At the band alignment in G0W0 (on r2SCAN's bands) level, the (010) facet of lakargiite (calcium zirconium trioxide) (remark: from the mean of two faces 1.3 eV apart; about 1.2 eV more on a face of like energy) shows an ionisation energy by G0W0 at the most stable face of 6.86 eV and an electron affinity by G0W0 of 0.56 eV.
At the band alignment in G0W0 (on r2SCAN's bands) level, Sm2BaO4(001) surface (space group Pnma, no. 62) (remark: 4f levels left out) shows an ionisation energy by G0W0 at the most stable face of 6.18 eV and an electron affinity by G0W0 of 0.98 eV.
At the band alignment in G0W0 (on r2SCAN's bands) level, the (100) facet of AgTaF6 (silver hexafluorotantalate) (space group Fm-3m, no. 225) shows an ionisation energy by G0W0 at the most stable face of 9.50 eV and an electron affinity by G0W0 at the most stable face of 1.97 eV.
At the band alignment in G0W0 (on r2SCAN's bands) level, zinc-blende magnesium telluride(110) surface shows an ionisation energy by G0W0 at the most stable face of 7.25 eV and an electron affinity by G0W0 of 3.07 eV.
According to band alignment in G0W0 (on r2SCAN's bands), eitelite Na2MgC2O6(0001) surface has an ionisation energy by G0W0 at the most stable face of 7.43 eV and an electron affinity by G0W0 at the most stable face of -1.41 eV.
According to band alignment in G0W0 (on r2SCAN's bands), the (010) facet of Sr2Ta2O7 (strontium pyrotantalate) (space group Cmcm, no. 63) has an ionisation energy by G0W0 at the most stable face of 7.97 eV and an electron affinity by G0W0 of 2.92 eV.
At the band alignment in G0W0 (on r2SCAN's bands) level, Bi4Se3S3(001) surface (space group Pmc21, no. 26) shows an ionisation energy by G0W0 at the most stable face of 6.19 eV and an electron affinity by G0W0 of 4.45 eV.
At the band alignment in G0W0 (on r2SCAN's bands) level, the (001) facet of SrGeO3 (strontium metagermanate) (space group P21/c, no. 14) (remark: about 0.4 eV more on a face of like energy) shows an ionisation energy by G0W0 at the most stable face of 8.46 eV and an electron affinity by G0W0 at the most stable face of 2.21 eV.
According to band alignment in G0W0 (on r2SCAN's bands), Zn3MgSe4(110) surface (space group I-42m, no. 121) has an ionisation energy by G0W0 at the most stable face of 7.14 eV and an electron affinity by G0W0 of 3.95 eV.
According to band alignment in G0W0 (on r2SCAN's bands), GaSc3O6(111) surface (space group Ia-3, no. 206) has an ionisation energy by G0W0 at the most stable face of 8.00 eV and an electron affinity by G0W0 of 3.00 eV.
According to band alignment in G0W0 (on r2SCAN's bands), Al2GaN3(101) surface (space group Cm, no. 8) has an ionisation energy by G0W0 at the most stable face of 7.36 eV and an electron affinity by G0W0 of 2.09 eV.
At the band alignment in G0W0 (on r2SCAN's bands) level, Ba(ClO3)2·H2O(110) surface (space group C2/c, no. 15) (remark: about 0.3 eV more on a face of like energy) shows an ionisation energy by G0W0 at the most stable face of 9.42 eV and an electron affinity by G0W0 at the most stable face of 0.33 eV.